Simulation summary

When PTi6 (P-31m, trigonal) is calculated with LDA, the average DOS within approximately ±0.2 eV of the Fermi level is 0.704 states/eV per atom.